{"formula": "γ-Y2Si2O7", "sg": "P21/c", "xc": "r²SCAN+U ΔSCF, scaled to measurement", "estimated energy of Ce³⁺'s lowest 4f-5d absorption [eV]": 3.68}
{"formula": "hexagonal In₂Ta₃S₆", "sg": "P6̄2m, hexagonal", "case": "(0001) face", "xc": "r²SCAN+rVV10", "surface energy [J/m²]": 0.2}
{"formula": "cubic CoIr₃Ga₄", "sg": "Im3̄m, cubic", "case": "neutral Ga vacancy", "xc": "r2SCAN", "change of the net moment by a vacancy [μB]": -1.23}
{"formula": "NaZr4Al3C5Sb2", "sg": "P-6m2", "xc": "r2SCAN", "volume [Å³ per atom]": 15}